Calculated properties

formula; symmetry; system; method; total magnetization per 2-atom cell under 0% tensile strain [μ_B]; total magnetization per 2-atom cell under 1% tensile strain [μ_B]; total magnetization per 2-atom cell under 2.5% tensile strain [μ_B]; total magnetization per 2-atom cell under 5% tensile strain [μ_B]; total magnetization per 2-atom cell under 7.5% tensile strain [μ_B]; total magnetization per 2-atom cell under 10% tensile strain [μ_B]
CoFe; Pm-3m; in tension along [100], other stresses relaxed; PBEsol; 4.46; 4.46; 4.46; 4.45; 4.43; 4.37